DFT results

MgIn$_3$ (Pm$\bar{3}$m), geometry optimized at the r²SCAN level by PBEsol + Boltzmann transport with a constant mean free path (remark: the same calculation in r2SCAN missed its lab check; the mean Hall coefficient's sign depends on the scattering that is assumed) -> ordinary low-field Hall coefficient R$_H$ at 295 K (negative for electrons) 0.307 ×10⁻¹⁰ m³/C
HfNi$_3$ (P6$_3$/mmc), geometry optimized at the r²SCAN level by r2SCAN + Boltzmann transport with a constant relaxation time (remark: this method missed its lab check on Hall coefficients for a constant mean free path; the mean Hall coefficient's sign depends on the scattering that is assumed; so anisotropic that a polycrystal's value can lie far from the mean) -> weak-field ordinary Hall coefficient at 295 K with the magnetic field along the a axis 24.3 ×10⁻¹⁰ m³/C, low-field ordinary R$_H$ (295 K, H ∥ c) 50.5 ×10⁻¹⁰ m³/C, ordinary ⟨R$_H$⟩ (295 K, B → 0, orientation average) 33.0 ×10⁻¹⁰ m³/C
Li$_2$AgAl (F$\bar{4}$3m), geometry optimized at the r²SCAN level by r2SCAN + Boltzmann transport with a constant mean free path (remark: this method missed its lab check) -> ordinary low-field Hall coefficient R$_H$ at 295 K (negative for electrons) 0.615 ×10⁻¹⁰ m³/C
BaHg (Pm$\bar{3}$m), geometry optimized at the r²SCAN level by HSE06 + Boltzmann transport with a constant relaxation time (remark: the same calculation in r2SCAN missed its lab check on Hall coefficients for a constant mean free path; the mean Hall coefficient's sign depends on the scattering that is assumed) -> ordinary low-field Hall coefficient R$_H$ at 295 K (negative for electrons) -0.262 ×10⁻¹⁰ m³/C
HfAuGa (P$\bar{6}$m2), geometry optimized at the r²SCAN level by HSE06 + Boltzmann transport with a constant mean free path (remark: the same calculation in r2SCAN missed its lab check; the mean Hall coefficient's sign depends on the scattering that is assumed) -> weak-field ordinary Hall coefficient at 295 K with the magnetic field along the a axis -23.1 ×10⁻¹⁰ m³/C, low-field ordinary R$_H$ (295 K, H ∥ c) 21.8 ×10⁻¹⁰ m³/C, ordinary ⟨R$_H$⟩ (295 K, B → 0, orientation average) -8.11 ×10⁻¹⁰ m³/C
K (Fm-3m), r2SCAN structure by PBEsol + Boltzmann transport with a constant mean free path (remark: the same calculation in r2SCAN missed its lab check) -> ordinary low-field Hall coefficient R$_H$ at 295 K (negative for electrons) -4.80 ×10⁻¹⁰ m³/C
BaPd$_2$P$_4$ (I4/mmm), geometry optimized at the r²SCAN level by r2SCAN + Boltzmann transport with a constant relaxation time (remark: this method missed its lab check on Hall coefficients for a constant mean free path) -> weak-field ordinary Hall coefficient at 295 K with the magnetic field along the a axis 2.74 ×10⁻¹⁰ m³/C, low-field ordinary R$_H$ (295 K, H ∥ c) 13.3 ×10⁻¹⁰ m³/C, ordinary ⟨R$_H$⟩ (295 K, B → 0, orientation average) 6.25 ×10⁻¹⁰ m³/C
cubic rhenium(VI) oxide (Pm$\bar{3}$m), geometry optimized at the r²SCAN level by HSE06 + Boltzmann transport with a constant mean free path (remark: the same calculation in r2SCAN missed its lab check) -> ordinary low-field Hall coefficient R$_H$ at 295 K (negative for electrons) -2.46 ×10⁻¹⁰ m³/C
LaZnSn (P6$_3$/mmc), geometry optimized at the r²SCAN level by r2SCAN+SOC + Boltzmann transport with a constant mean free path (remark: the same calculation in r2SCAN missed its lab check; the mean Hall coefficient's sign depends on the scattering that is assumed) -> weak-field ordinary Hall coefficient at 295 K with the magnetic field along the a axis -32.9 ×10⁻¹⁰ m³/C, low-field ordinary R$_H$ (295 K, H ∥ c) -11.1 ×10⁻¹⁰ m³/C, ordinary ⟨R$_H$⟩ (295 K, B → 0, orientation average) -25.6 ×10⁻¹⁰ m³/C
CaNi$_2$Si$_2$ (I4/mmm), geometry optimized at the r²SCAN level by HSE06 + Boltzmann transport with a constant relaxation time (remark: the same calculation in r2SCAN missed its lab check on Hall coefficients for a constant mean free path) -> weak-field ordinary Hall coefficient at 295 K with the magnetic field along the a axis 0.878 ×10⁻¹⁰ m³/C, low-field ordinary R$_H$ (295 K, H ∥ c) 0.539 ×10⁻¹⁰ m³/C, ordinary ⟨R$_H$⟩ (295 K, B → 0, orientation average) 0.765 ×10⁻¹⁰ m³/C
Ni2ScAl (Fm-3m), r2SCAN structure by PBEsol + Boltzmann transport with a constant mean free path (remark: the same calculation in r2SCAN missed its lab check) -> ordinary low-field Hall coefficient R$_H$ at 295 K (negative for electrons) 1.27 ×10⁻¹⁰ m³/C
CaIn (I4/mmm), geometry optimized at the r²SCAN level by PBEsol + Boltzmann transport with a constant relaxation time (remark: the same calculation in r2SCAN missed its lab check on Hall coefficients for a constant mean free path; a component's sign depends on the scattering that is assumed; so anisotropic that a polycrystal's value can lie far from the mean) -> weak-field ordinary Hall coefficient at 295 K with the magnetic field along the a axis 1.10 ×10⁻¹⁰ m³/C, low-field ordinary R$_H$ (295 K, H ∥ c) -0.268 ×10⁻¹⁰ m³/C, ordinary ⟨R$_H$⟩ (295 K, B → 0, orientation average) 0.641 ×10⁻¹⁰ m³/C
C40 niobium disilicide, geometry optimized at the r²SCAN level by HSE06 + Boltzmann transport with a constant mean free path (remark: the same calculation in r2SCAN missed its lab check; the mean Hall coefficient's sign depends on the scattering that is assumed) -> weak-field ordinary Hall coefficient at 295 K with the magnetic field along the a axis 1.15 ×10⁻¹⁰ m³/C, low-field ordinary R$_H$ (295 K, H ∥ c) 4.76 ×10⁻¹⁰ m³/C, ordinary ⟨R$_H$⟩ (295 K, B → 0, orientation average) 2.35 ×10⁻¹⁰ m³/C
Sc3PbB (Pm-3m), r2SCAN structure by PBEsol + Boltzmann transport with a constant relaxation time (remark: the same calculation in r2SCAN missed its lab check on Hall coefficients for a constant mean free path; the mean Hall coefficient's sign depends on the scattering that is assumed) -> ordinary low-field Hall coefficient R$_H$ at 295 K (negative for electrons) -24.3 ×10⁻¹⁰ m³/C
CaZn$_5$ (P6/mmm), geometry optimized at the r²SCAN level by PBEsol + Boltzmann transport with a constant relaxation time (remark: the same calculation in r2SCAN missed its lab check on Hall coefficients for a constant mean free path) -> weak-field ordinary Hall coefficient at 295 K with the magnetic field along the a axis 0.596 ×10⁻¹⁰ m³/C, low-field ordinary R$_H$ (295 K, H ∥ c) 0.756 ×10⁻¹⁰ m³/C, ordinary ⟨R$_H$⟩ (295 K, B → 0, orientation average) 0.649 ×10⁻¹⁰ m³/C
V (vanadium metal) (Im$\bar{3}$m), geometry optimized at the r²SCAN level by HSE06 + Boltzmann transport with a constant relaxation time (remark: the same calculation in r2SCAN missed its lab check on Hall coefficients for a constant mean free path) -> ordinary low-field Hall coefficient R$_H$ at 295 K (negative for electrons) 0.704 ×10⁻¹⁰ m³/C
D024 HfPd$_3$, geometry optimized at the r²SCAN level by HSE06 + Boltzmann transport with a constant relaxation time (remark: the same calculation in r2SCAN missed its lab check on Hall coefficients for a constant mean free path; a component's sign depends on the scattering that is assumed) -> weak-field ordinary Hall coefficient at 295 K with the magnetic field along the a axis 5.86 ×10⁻¹⁰ m³/C, low-field ordinary R$_H$ (295 K, H ∥ c) 26.6 ×10⁻¹⁰ m³/C, ordinary ⟨R$_H$⟩ (295 K, B → 0, orientation average) 12.8 ×10⁻¹⁰ m³/C
YReB$_4$ (Pbam), r2SCAN-optimized geometry with lattice parameters c < a < b by r2SCAN+SOC + Boltzmann transport with a constant mean free path (remark: the same calculation in r2SCAN missed its lab check; the mean Hall coefficient's sign depends on the scattering that is assumed) -> weak-field ordinary Hall coefficient at 295 K with the magnetic field along the a axis 5.73 ×10⁻¹⁰ m³/C, ordinary Hall coefficient R$_0$ at 295 K in a weak field parallel to b (negative for electron-like carriers) -1.25 ×10⁻¹⁰ m³/C, low-field ordinary R$_H$ (295 K, H ∥ c) -1.43 ×10⁻¹⁰ m³/C, ordinary ⟨R$_H$⟩ (295 K, B → 0, orientation average) 1.02 ×10⁻¹⁰ m³/C
Lu$_2$Au (Pnma), r2SCAN-optimized geometry with lattice parameters b < a < c by r2SCAN+SOC + Boltzmann transport with a constant mean free path (remark: the same calculation in r2SCAN missed its lab check; the mean Hall coefficient's sign depends on the scattering that is assumed) -> weak-field ordinary Hall coefficient at 295 K with the magnetic field along the a axis 6.53 ×10⁻¹⁰ m³/C, ordinary Hall coefficient R$_0$ at 295 K in a weak field parallel to b (negative for electron-like carriers) -29.8 ×10⁻¹⁰ m³/C, low-field ordinary R$_H$ (295 K, H ∥ c) 17.5 ×10⁻¹⁰ m³/C, ordinary ⟨R$_H$⟩ (295 K, B → 0, orientation average) -1.92 ×10⁻¹⁰ m³/C
CaNiGeH (P4/nmm), geometry optimized at the r²SCAN level by r2SCAN+SOC + Boltzmann transport with a constant mean free path (remark: the same calculation in r2SCAN missed its lab check; so anisotropic that a polycrystal's value can lie far from the mean) -> weak-field ordinary Hall coefficient at 295 K with the magnetic field along the a axis 4.94 ×10⁻¹⁰ m³/C, low-field ordinary R$_H$ (295 K, H ∥ c) -0.827 ×10⁻¹⁰ m³/C, ordinary ⟨R$_H$⟩ (295 K, B → 0, orientation average) 3.02 ×10⁻¹⁰ m³/C
TaRuB (Pmma), r2SCAN-relaxed structure, b < c < a by LAK + Boltzmann transport with a constant relaxation time (remark: the same calculation in r2SCAN missed its lab check on Hall coefficients for a constant mean free path; a component's sign depends on the scattering that is assumed; so anisotropic that a polycrystal's value can lie far from the mean) -> weak-field ordinary Hall coefficient at 295 K with the magnetic field along the a axis 0.155 ×10⁻¹⁰ m³/C, ordinary Hall coefficient R$_0$ at 295 K in a weak field parallel to b (negative for electron-like carriers) -8.06 ×10⁻¹⁰ m³/C, low-field ordinary R$_H$ (295 K, H ∥ c) -1.90 ×10⁻¹⁰ m³/C, ordinary ⟨R$_H$⟩ (295 K, B → 0, orientation average) -3.27 ×10⁻¹⁰ m³/C
PdIn (Pm-3m), r2SCAN structure by r2SCAN+SOC + Boltzmann transport with a constant mean free path (remark: the same calculation in r2SCAN missed its lab check) -> ordinary low-field Hall coefficient R$_H$ at 295 K (negative for electrons) 0.652 ×10⁻¹⁰ m³/C
SrHg$_2$Sn$_2$ (C2/m), r2SCAN-relaxed structure, b < c < a by r2SCAN + Boltzmann transport with a constant relaxation time (remark: this method missed its lab check on Hall coefficients for a constant mean free path; a component's sign depends on the scattering that is assumed) -> ordinary ⟨R$_H$⟩ (295 K, B → 0, orientation average) -3.08 ×10⁻¹⁰ m³/C
GeP$_3$ (germanium triphosphide) (R$\bar{3}$m) by r2SCAN + Boltzmann transport with electron-phonon scattering (remark: this method missed its lab check on Hall coefficients for a constant mean free path) -> weak-field ordinary Hall coefficient at 295 K with the magnetic field along the a axis -6.45 ×10⁻¹⁰ m³/C, low-field ordinary R$_H$ (295 K, H ∥ c) -5.21 ×10⁻¹⁰ m³/C, ordinary ⟨R$_H$⟩ (295 K, B → 0, orientation average) -6.04 ×10⁻¹⁰ m³/C, phonon-limited Hall mobility at 295 K from direction-averaged transport coefficients 29 cm²/Vs
MgAu2Ga (P63/mmc), r2SCAN structure by PBEsol + Boltzmann transport with a constant relaxation time (remark: the same calculation in r2SCAN missed its lab check on Hall coefficients for a constant mean free path; so anisotropic that a polycrystal's value can lie far from the mean) -> weak-field ordinary Hall coefficient at 295 K with the magnetic field along the a axis 2.71 ×10⁻¹⁰ m³/C, low-field ordinary R$_H$ (295 K, H ∥ c) -0.176 ×10⁻¹⁰ m³/C, ordinary ⟨R$_H$⟩ (295 K, B → 0, orientation average) 1.75 ×10⁻¹⁰ m³/C
Lu$_3$Ir$_2$Ge$_3$ (Cmcm), structure optimized with r2SCAN, axes chosen so that c > b > a by r2SCAN + Boltzmann transport with a constant mean free path (remark: this method missed its lab check; the mean Hall coefficient's sign depends on the scattering that is assumed; the bands' parts of the mean Hall coefficient nearly cancel, so unequal scattering could change even its sign; so anisotropic that a polycrystal's value can lie far from the mean) -> weak-field ordinary Hall coefficient at 295 K with the magnetic field along the a axis -7.43 ×10⁻¹⁰ m³/C, ordinary Hall coefficient R$_0$ at 295 K in a weak field parallel to b (negative for electron-like carriers) 1.14 ×10⁻¹⁰ m³/C, low-field ordinary R$_H$ (295 K, H ∥ c) 1.15 ×10⁻¹⁰ m³/C, ordinary ⟨R$_H$⟩ (295 K, B → 0, orientation average) -1.71 ×10⁻¹⁰ m³/C
Rh2Ga9 (Pc), r2SCAN structure, axes b < a < c by r2SCAN + Boltzmann transport with a constant relaxation time (remark: this method missed its lab check on Hall coefficients for a constant mean free path) -> ordinary ⟨R$_H$⟩ (295 K, B → 0, orientation average) -1.59 ×10⁻¹⁰ m³/C
Heusler Cu$_2$ZrAl, geometry optimized at the r²SCAN level by PBEsol + Boltzmann transport with a constant mean free path (remark: the same calculation in r2SCAN missed its lab check) -> ordinary low-field Hall coefficient R$_H$ at 295 K (negative for electrons) -2.03 ×10⁻¹⁰ m³/C
BaPt$_2$Cd$_4$ (P4$_2$/mnm), geometry optimized at the r²SCAN level by PBEsol + Boltzmann transport with a constant relaxation time (remark: the same calculation in r2SCAN missed its lab check on Hall coefficients for a constant mean free path) -> weak-field ordinary Hall coefficient at 295 K with the magnetic field along the a axis 1.80 ×10⁻¹⁰ m³/C, low-field ordinary R$_H$ (295 K, H ∥ c) 4.19 ×10⁻¹⁰ m³/C, ordinary ⟨R$_H$⟩ (295 K, B → 0, orientation average) 2.60 ×10⁻¹⁰ m³/C
Lu$_8$Te (P$\bar{6}$2m), geometry optimized at the r²SCAN level by LAK + Boltzmann transport with a constant relaxation time (remark: the same calculation in r2SCAN missed its lab check on Hall coefficients for a constant mean free path; a component's sign depends on the scattering that is assumed; so anisotropic that a polycrystal's value can lie far from the mean) -> weak-field ordinary Hall coefficient at 295 K with the magnetic field along the a axis -3.77 ×10⁻¹⁰ m³/C, low-field ordinary R$_H$ (295 K, H ∥ c) -43.1 ×10⁻¹⁰ m³/C, ordinary ⟨R$_H$⟩ (295 K, B → 0, orientation average) -16.9 ×10⁻¹⁰ m³/C
β-NbPd3 (Pmmn), r2SCAN structure, axes c < a < b by r2SCAN + Boltzmann transport with a constant relaxation time (remark: this method missed its lab check on Hall coefficients for a constant mean free path; a component's sign depends on the scattering that is assumed; so anisotropic that a polycrystal's value can lie far from the mean) -> weak-field ordinary Hall coefficient at 295 K with the magnetic field along the a axis 9.20 ×10⁻¹⁰ m³/C, ordinary Hall coefficient R$_0$ at 295 K in a weak field parallel to b (negative for electron-like carriers) 2.48 ×10⁻¹⁰ m³/C, low-field ordinary R$_H$ (295 K, H ∥ c) 6.46 ×10⁻¹⁰ m³/C, ordinary ⟨R$_H$⟩ (295 K, B → 0, orientation average) 6.05 ×10⁻¹⁰ m³/C
L21 Cu$_2$ScAl, geometry optimized at the r²SCAN level by r2SCAN + Boltzmann transport with a constant relaxation time (remark: this method missed its lab check on Hall coefficients for a constant mean free path) -> ordinary low-field Hall coefficient R$_H$ at 295 K (negative for electrons) 0.240 ×10⁻¹⁰ m³/C